Simulation summary

## actinium nickel germanide AcNiGe (space group P4/nmm), (001) slab, spin-restricted
r2SCAN+rVV10 results
work function: 2.47 eV

## SnS co-doped with 10^19.42 cm⁻³ Na and 10^20.7 cm⁻³ Pb and grown at 200 °C with an anion share of 1
VASP (PBEsol) results
remark: an upper limit
log₁₀(compensating charge density/cm⁻³): 12